Simulation summary

DFT-r2SCAN run on β-LiUO2(AsO4) finished: quadrupole coupling size (As) = 11.3 MHz, highest NQR line (As) = 5.66 MHz
DFT-r2SCAN run on NaSrAmWO6 [Cm] finished: quadrupole coupling size (Sr) = 55.9 MHz, highest NQR line (Sr) = 8.92 MHz, field gradient Vzz (W) = -8.12 ×10²¹ V/m², field gradient's asymmetry (W) = 0.14
DFT-r2SCAN run on BaSrMgTeO6 [F-43m, #216] finished: quadrupole coupling size (O) = 6.70 MHz, highest NQR line (O) = 2.00 MHz
DFT-r2SCAN run on Sc3BBi [Cmmm] finished: quadrupole coupling size (Bi) = 39.4 MHz, highest NQR line (Bi) = 6.43 MHz
r2SCAN+U run on RbCa2PuCl8 [P2/m, #10] finished: quadrupole coupling size (Ca) = 1.42 MHz, highest NQR line (Ca) = 0.295 MHz
DFT-r2SCAN run on CaSnB [P-6m2, #187] finished: quadrupole coupling size (B) = 0.078 MHz, highest NQR line (B) = 0.039 MHz, field gradient Vzz (Sn) = -1.22 ×10²¹ V/m², field gradient's asymmetry (Sn) = 0.00
r2SCAN+rVV10 run on Cs2LiTiSb2 [Ibam, #72] finished: quadrupole coupling size (Li) = 0.088 MHz, highest NQR line (Li) = 0.050 MHz, field gradient Vzz (Ti) = -2.61 ×10²¹ V/m², field gradient's asymmetry (Ti) = 0.89, quadrupole coupling size (Ti) = 15.6 MHz, highest NQR line (Ti) = 3.05 MHz
DFT-r2SCAN run on ZnIn2Ga [R3m, #160] finished: quadrupole coupling size (Ga) = 29.1 MHz, highest NQR line (Ga) = 14.6 MHz
DFT-r2SCAN run on CrCoGe [Pnma, #62] finished: quadrupole coupling size (Co) = 19.6 MHz, highest NQR line (Co) = 4.18 MHz, field gradient Vzz (Ge) = 5.49 ×10²¹ V/m², field gradient's asymmetry (Ge) = 0.20, quadrupole coupling size (Ge) = 26.0 MHz, highest NQR line (Ge) = 4.32 MHz
DFT-r2SCAN run on Ti3PtAl2N [Fd-3m, #227] finished: quadrupole coupling size (Al) = 0.369 MHz, highest NQR line (Al) = 0.111 MHz, field gradient Vzz (N) = -0.50 ×10²¹ V/m², field gradient's asymmetry (N) = 0.00, quadrupole coupling size (N) = 0.249 MHz, highest NQR line (N) = 0.187 MHz
r2SCAN+U+rVV10 run on RbMnInCl4 [P21/m] finished: quadrupole coupling size (Mn) = 7.11 MHz, highest NQR line (Mn) = 2.09 MHz, field gradient Vzz (In) = -5.24 ×10²¹ V/m², field gradient's asymmetry (In) = 0.60, quadrupole coupling size (In) = 97.9 MHz, highest NQR line (In) = 15.8 MHz
DFT-r2SCAN run on LaBiSnO6 [P-31c] finished: quadrupole coupling size (O) = 5.18 MHz, highest NQR line (O) = 1.39 MHz
DFT-r2SCAN run on Fr2NaAsO4 [P21/m, #11] finished: quadrupole coupling size (As) = 10.1 MHz, highest NQR line (As) = 5.09 MHz
DFT-r2SCAN run on TaAl [Cmcm, #63] finished: quadrupole coupling size (Al) = 6.49 MHz, highest NQR line (Al) = 1.82 MHz
DFT-r2SCAN run on Hf3Cu4Ge2 [P-62m, #189] finished: quadrupole coupling size (Ge) = 19.8 MHz, highest NQR line (Ge) = 3.29 MHz
DFT-r2SCAN run on HfCoPt2 [I4/mmm, #139] finished: quadrupole coupling size (Co) = 38.2 MHz, highest NQR line (Co) = 8.18 MHz